Computed values

[r2SCAN] In2(CN2)3 in R-3c: theoretical VBM–CBM gap = 2.63 eV
[PBEsol] Ti30WMo6N39 in P-31m: theoretical VBM–CBM gap = 0.00 eV
[HSE06] LiSc2Ti2N5 in P-1: theoretical VBM–CBM gap = 1.02 eV
[HSE06] CaCd(SO4)2 in I-4m2: theoretical VBM–CBM gap = 6.04 eV
[HSE06] Ra2Ba2O(O2)3 in P4/nmm: theoretical VBM–CBM gap = 3.14 eV
[r2SCAN] SrSc4Ru3Sb in P4/nmm: theoretical VBM–CBM gap = 0.00 eV
[HSE06] Ca2CuGa2As3 in P-6m2: theoretical VBM–CBM gap = 0.64 eV
[HSE06] MoGaAl in I4_1md: theoretical VBM–CBM gap = 0.00 eV